Calculated properties

[ωB97M(2) with measured sublimation enthalpies and rev-vdW-DF2's formation energy of the solid] reaction Cu(hfac)(cod)(g) + Al(CH3CH(CH2)CH3)3(g) → CuAl(s) + cod(g) + 1/3 CH3C(CH2)CH3(g) + 14/3 CH2CCH2(g) + 5/3 CO(g) + 1/3 H2O(g) + 6 HF(g), cod: 1,5-cyclooctadiene, hfac: hexafluoroacetylacetonate (remark: the same calculation in ωB97M-V missed its lab check): reaction enthalpy at 298 K = 9.00 eV
[harmonic transition-state theory on r2SCAN+rVV10//rev-vdW-DF2] reaction Ni(Me-amd)2* → Ni(CH3NC(CH3)NCH2)(Me-amd)* + H* on Ni/Si-terminated NiSi(111) precovered with 2.6 Si per nm², 1.54 nm² cell, Me-amd: N,N'-dimethylacetamidinate (remark: the same calculation in rev-vdW-DF2 missed its lab check on clean surfaces' barriers; the surface itself rearranges; the saddle has no imaginary mode on a rigid slab; DFT didn't follow the whole path; may be too fast, as any rise to the separated fragments isn't counted): log10 of the forward rate constant in s⁻¹ (200 °C) = -11.3, log10 of the forward rate constant in s⁻¹ (300 °C) = -7.0, log10 of the forward rate constant in s⁻¹ (400 °C) = -4.0
[ωB97M-V//ωB97X-D3(BJ)] gas-phase ligand exchange SiCl(CH3)3 + SiCl(CH3)3 → SiCl2(CH3)2 + Si(CH3)4 (remark: not checked against measurements): reaction enthalpy at 298 K = 14.3 kJ/mol, Gibbs energy of reaction at 100 °C and 1 bar = 18.2 kJ/mol, Gibbs energy of reaction at 200 °C and 1 bar = 19.2 kJ/mol, Gibbs energy of reaction at 300 °C and 1 bar = 20.2 kJ/mol, Gibbs energy of reaction at 400 °C and 1 bar = 21.2 kJ/mol
[r2SCAN+rVV10] hydroxylated α-Al2O3(0001), with 15.3 bridging OH per nm², band of the twist of CH2 bonded to C and Si (mixed with the rock of CH3 bonded to C; one mode per cell) at the reacting site after the step O-H* + Si(nPr)Cl3 → O-Si(nPr)Cl2* + HCl, 1.4 nm² cell (remark: not checked against measurements; the product may have lower forms): infrared intensity (per cell, field normal to the surface) = 19 km/mol
[r2SCAN molecular dynamics] initially bare Si(100), with buckled dimers (p(2×2)), then modified (added HBr: 5.1 per nm²), recoil ejection of SiHBr from the surface, kick along the outward normal to the group SiHBr as a whole, which has 2 Si-Si bonds to the surface and whose Si lies 2.12 Å below the highest atom, 1.18 nm² cell at 0 K, one trajectory after a recoil of 10.37 eV: largest displacement in the slab (as the SiHBr comes clear) = 0.43 Å
[B3LYP-D4/C-PCM] second transition state in the aqueous cleavage of the Si-C bond of Si(OSiH3)2(OH)-CH3 (a cluster model of a low-k organosilicate) by two HF, 3 further explicit waters, etchant at 1 mol/L, its parts already together, associative path; at this point: Si-C breaks and 2 H transfers: Si-C distance (bond to the leaving group) = 2.060 Å, magnitude of the imaginary frequency = 1034 cm-1
[G0W0@ωB97X-D3(BJ)//ωB97X-D3(BJ)] gaseous HNO3, name: nitric acid (remark: not checked against measurements): binding energy of occupied level 8 (counted from the highest, with levels of like energy grouped) = 20.2 eV, binding energy of occupied level 9 (counted from the highest, with levels of like energy grouped) = 23.4 eV, binding energy of occupied level 10 (counted from the highest, with levels of like energy grouped) = 34.1 eV, binding energy of occupied level 11 (counted from the highest, with levels of like energy grouped) = 40.0 eV
[HSE06 on r2SCAN geometries] CdTe (F-43m) at a substitutional I doping level of 4.5×10²⁰ cm⁻³ (Te-site dopant fraction x = 3.12%), regular array of uncharged dopant atoms, r2SCAN+rVV10-optimized cell of the undoped host, spin-orbit effects omitted (remark: this method missed its lab check): rise of the absorption edge (undoped host with as many electrons in rigid bands) = 1.142 eV, optical effective mass (undoped host with as many electrons in rigid bands) = 0.342 m_e, unscreened plasma energy (undoped host with as many electrons in rigid bands) = 1.35 eV
[ωB97M-V/SMD//B3LYP-D4 with 12 explicit outer waters] [Sr(H3SiO4)(H2O)6]⁺(aq) = [Sr(H3SiO4)(OH)(H2O)5](aq) + H⁺(aq), ligand, in any protonation state: silicate (remark: this method missed its lab check; the method's mean absolute error on like measurements is 1.6 log units): pKa at 25 °C = 12.6, standard Gibbs energy of reaction at 25 °C = 71.9 kJ/mol
[r2SCAN+rVV10] polar orthorhombic (Pca21) ZrO2 with Zn on 3.12% of the cation sites and Mo on 3.12% of the cation sites, zero stress, one Zr30ZnMoO64 SQS supercell, coherent switching path through the t-phase (remark: not checked against measurements): switching barrier = 25.2 meV per formula unit, energy of the reversed state relative to the start, with the dopants left in place = -1.5 meV per formula unit, spontaneous polarization (half the charge switched along c) = 52.5 μC/cm²
[r2SCAN on r2SCAN+rVV10 geometries] AlN(10-10), with one NH2 on each top Al and one H on each top N, N atom (in C6H18N3Sn; bonded to 2 C and Sn; one of 2 alike) of the adsorbed product of the step N-H* + Sn(NMe2)4 → N-Sn(NMe2)3* + HNMe2, coverage 1.08 per nm² (remark: the product may have lower forms): Bader charge of N (ground state) = -1.27 e, Bader charge of N (with the core hole, counting its charge) = -1.20 e, adsorbate's gain of Bader electrons with the core hole (which overstates the charge transfer) = 0.17, range of the initial-state N 1s shifts over the like atoms (highest less lowest) = 0.27 eV
[r2SCAN+rVV10//rev-vdW-DF2] reaction Ru(Cp)* → Ru(cyclo[CCHCHCHCH])* + H* on Al/Ru-terminated RuAl(110) (remark: the same calculation in rev-vdW-DF2 missed its lab check; the slab's lower magnetic state isn't used): activation barrier from the adsorbed reactant = 0.97 eV
[harmonic transition-state theory on RPBE//rev-vdW-DF2] decomposition of adsorbed RhCl(CO)2 to adsorbed RhCl(CO) and adsorbed CO on Rh(111) with 15.9 preadsorbed Zn atoms per nm², A = 1.01 nm² (remark: may be too fast, as any rise to the separated fragments isn't counted): log10 of the reaction probability per collision from the gas (300 °C) = -5.4
[r2SCAN with a full core hole] amorphous phase of InGaZnO4 (270 K/ps quench), O atom (neighbours Ga at 1.87 Å (which has 4 O), Zn at 1.99 Å (5 O), Zn at 2.03 Å (4 O), In at 2.29 Å (5 O)), quench 8, defect-free, rearranged to lower energy, 1 eV broadening, energies calibrated to expt. ZnO peak (remark: not checked against measurements; a learned potential made the glass): peak cross-section of the O K-edge absorption (1st of 4 peaks) = 0.86 Mb, peak cross-section of the O K-edge absorption (2nd of 4 peaks) = 0.92 Mb, peak cross-section of the O K-edge absorption (3rd of 4 peaks) = 0.95 Mb, peak cross-section of the O K-edge absorption (4th of 4 peaks) = 0.39 Mb
[ωB97M-V with measured sublimation enthalpies and rev-vdW-DF2's formation energy of the solid] reaction Ti(N(CH3)2)3Cp(g) + 1/3 Si3H8(g) → TiSi(s) + 3 CH3NCH2(g) + 5/2 C2H4(g) + 1/3 H2(g) (remark: this method missed its lab check): reaction enthalpy at 298 K = 2.93 eV
[HSE06-D3//r2SCAN+rVV10] acetic acid adsorbed on bare rutile GeO2(110), non-dissociative adsorption, θ = 0.93 nm⁻² (remark: depends on the slab's thickness; at best metastable, as a reacted form is lower in r2SCAN+rVV10): adsorption energy (negative if bound) = -1.49 eV